According to r²SCAN+U, the (011) surface plane of AgZnNiF6 [C2/c, monoclinic] (top layer F, then 2 F) has a surface relaxation Δz of the outer F atoms (relative to the slab center, outward positive) of -0.10 Å.
At the r²SCAN+U level, the (100) surface plane of Cs3Co(NO2)6 [Fm-3, cubic] (top layer half a plane of Cs, then 2 O) shows a surface relaxation Δz of the outer Cs atoms (relative to the slab center, outward positive) of -0.34 Å.
At the r2SCAN level, the (2-1-14) surface of murchisite (Cr5S6) [P-31c] (ending in 3 S over 5 Cr) shows a surface relaxation Δz of the outer S atoms (relative to the slab center, outward positive) of -0.05 Å.
At the r²SCAN+rVV10 level, the (111) surface plane of B1 LaBi (top layer half a plane of Bi, then La) shows a surface relaxation Δz of the outer Bi atoms (relative to the slab center, outward positive) of -0.16 Å.
According to r²SCAN+rVV10, the (100) surface plane of ThRhSb [F-43m, cubic] (top layer half a plane of Rh, then ThSb) has a surface relaxation Δz of the outer Rh atoms (relative to the slab center, outward positive) of -0.61 Å.
At the r2SCAN level, the (001) surface plane of CaGa [Cmcm, orthorhombic] (top layer CaGa, then CaGa) shows a surface relaxation Δz of the outer Ca atoms (relative to the slab center, outward positive) of 0.08 Å and a surface relaxation Δz of the outer Ga atoms (relative to the slab center, outward positive) of -0.07 Å.
According to r2SCAN, the (101) surface of Sc2RuAg3 [P4/mmm] (ending in ScAg over RuAg) has a surface relaxation Δz of the outer Ag atoms (relative to the slab center, outward positive) of -0.01 Å and a surface relaxation Δz of the outer Sc atoms (relative to the slab center, outward positive) of 0.01 Å.
At the r2SCAN level, the (103) surface plane of LuCoC [P4_2/mmc, tetragonal] (top layer half a plane of Co, then Lu) shows a surface relaxation Δz of the outer Co atoms (relative to the slab center, outward positive) of -0.31 Å.
At the r²SCAN+rVV10 level, the (001) surface of La2Bi [I4/mmm] (ending in La over Bi) shows a surface relaxation Δz of the outer La atoms (relative to the slab center, outward positive) of -0.24 Å.
According to r2SCAN, the (011) surface plane of CaRuZn [Imma, orthorhombic] (top layer half a plane of Zn, then Ca) has a surface relaxation Δz of the outer Zn atoms (relative to the slab center, outward positive) of -0.15 Å.
At the r2SCAN level, the (101) surface plane of Co5Al4Ge [P4/mmm, tetragonal] (top layer CoAl, then CoAl and CoGe) shows a surface relaxation Δz of the outer Al atoms (relative to the slab center, outward positive) of -0.11 Å and a surface relaxation Δz of the outer Co atoms (relative to the slab center, outward positive) of -0.13 Å.
According to r2SCAN, the (111) surface of MgH4C4O6 [C2/c] (ending in half a plane of H over O) has a surface relaxation Δz of the outer H atoms (relative to the slab center, outward positive) of -0.35 Å.
At the r2SCAN level, the (001) surface plane of YCoGa [Pnma, orthorhombic] (top layer Y, then Ga) shows a surface relaxation Δz of the outer Y atoms (relative to the slab center, outward positive) of -0.19 Å.
According to r²SCAN+rVV10, the (10-2) surface of RbBiSiS4 [P21/c] (ending in Bi over 2 S) has a surface relaxation Δz of the outer Bi atoms (relative to the slab center, outward positive) of -0.33 Å.
According to r2SCAN, the (10-11) surface of La2Si3O9 [P63/m] (ending in SiO over O) has a surface relaxation Δz of the outer Si atoms (relative to the slab center, outward positive) of -1.23 Å and a surface relaxation Δz of the outer O atoms (relative to the slab center, outward positive) of 0.08 Å.
At the r2SCAN level, the (0001) surface plane of 3R-CaGe2 (top layer half a plane of Ca, then Ge) shows a surface relaxation Δz of the outer Ca atoms (relative to the slab center, outward positive) of -0.24 Å.
At the r2SCAN level, the (131) surface plane of Sr3Ir2C [C2/c, monoclinic] (top layer Sr3Ir2C, then Sr3Ir2C) shows a surface relaxation Δz of the outer C atoms (relative to the slab center, outward positive) of -0.17 Å.
According to r2SCAN, the (001) surface of Rb2Pt(CN)4 [Imma] (ending in 2 N over half a plane of Rb and 2 C) has a surface relaxation Δz of the outer N atoms (relative to the slab center, outward positive) of 0.01 Å.
At the r²SCAN+rVV10 level, the (110) surface plane of inverse perovskite Ba3PbO [Pm-3m, cubic] (top layer half a plane of Ba, then BaPbO) shows a surface relaxation Δz of the outer Ba atoms (relative to the slab center, outward positive) of -0.39 Å.
According to r2SCAN, the (10-11) surface plane of ε-NiIn [P6/mmm, hexagonal] (top layer half a plane of Ni, then In) has a surface relaxation Δz of the outer Ni atoms (relative to the slab center, outward positive) of -0.25 Å.
At the r2SCAN level, the (100) surface plane of monoclinic CaGa2O4 (top layer half a plane of Ca, then O) shows a surface relaxation Δz of the outer Ca atoms (relative to the slab center, outward positive) of -0.55 Å.
At the r2SCAN level, the (101) surface plane of Lu2TiO5 [Pnma, orthorhombic] (top layer O, then Ti, Lu, O, 2 O, O, O, Ti, Lu, LuO and O) shows a surface relaxation Δz of the outer O atoms (relative to the slab center, outward positive) of -0.40 Å.
At the r2SCAN level, the (101) surface plane of Ho6Ni2Sn [Immm, orthorhombic] (top layer half a plane of Sn, then HoNi) shows a surface relaxation Δz of the outer Sn atoms (relative to the slab center, outward positive) of -0.35 Å.
At the r2SCAN level, the (010) surface of Ti3Sn [Cmcm] (ending in Sn over Ti) shows a surface relaxation Δz of the outer Sn atoms (relative to the slab center, outward positive) of 0.07 Å.